Formula  Space group  System  Theory  Remark  Result  experimental value
full-Heusler PbPd2Sc(100) slab  -  terminated by a half layer of Pd over ScPb  DFT (r2SCAN)  -  tensile surface stress averaged over directions 1.2 N/m  -
γ′-Fe3NPt  -  -  DFT (r2SCAN)  -  magnetic moment 1.75 μB per atom  saturation moment per atom 1.55 μB
27R-CSi  R3m  arsenic dopant on a silicon site (As_Si), site 3a at 0 0 0.3  hybrid DFT (HSE06)  -  transition level above valence band (+1/0) 2.86 eV; transition level below conduction band (+1/0) 0.06 eV  CSi (4H, P63mc): defect level below the conduction band 127 meV (for As, donor, cubic site)
Co4GaMn2Si(0001) slab  R-3m  terminated by Co over Mn and, on the other side, terminated by Ga over Co  DFT (r2SCAN)  -  mean surface energy 2.73 J/m²; mean tensile surface stress averaged over directions 1.3 N/m  -
CuAuF4  P-1  (011) surface, ending in half a plane of Cu over F, from the bulk band edges  DFT (r2SCAN)  -  ionization energy 7.81 eV  -
Rb2SrThS4  P2/m  Ba on Rb's site, site 1e at 0.5 0.5 0  r2SCAN+rVV10 with HSE06 band edges  further charges may be stable  zero phonon line (hole capture at charge 0) 2.91 eV; relaxation energy (hole capture at charge 0) 0.38 eV; mean phonon energy (hole capture at charge 0) 28 meV; lower bound on the Huang Rhys factor (hole capture at charge 0) 13.8; classical barrier to nonradiative capture (hole capture at charge 0) 4.16 eV; emission peak if radiative (hole capture at charge 0) 2.52 eV  -
HgMgS2(10-10) slab  P3m1  terminated by a half layer of MgS over HgS, from the bulk band edges  hybrid DFT (HSE06)  -  electron affinity 4.54 eV  -
Bi2S6O21  P-1  interstitial Li  r2SCAN+rVV10 with HSE06 band edges  -  zero phonon line (hole capture at charge 0) 4.80 eV; relaxation energy (hole capture at charge 0) 3.43 eV; emission peak if radiative (hole capture at charge 0) 1.38 eV; emission width at 300 K (hole capture at charge 0) 1.09 eV  -